Calculated properties

Zr(C2O4)(OH)2 (C2/c) / r2SCAN meta-GGA / highest polar longitudinal optical phonon frequency: 3598 cm-1
La<sub>2</sub>Pt<sub>2</sub>O<sub>7</sub> (Fd-3m, No. 227) / r2SCAN meta-GGA / highest polar longitudinal optical phonon frequency: 614 cm-1
Lu<sub>2</sub>Zr<sub>2</sub>O<sub>7</sub> (C2/m, No. 12) / r2SCAN meta-GGA / highest polar longitudinal optical phonon frequency: 936 cm-1
Ho<sub>2</sub>O<sub>2</sub>Se (P-3m1, No. 164) / r2SCAN meta-GGA / highest polar longitudinal optical phonon frequency: 564 cm-1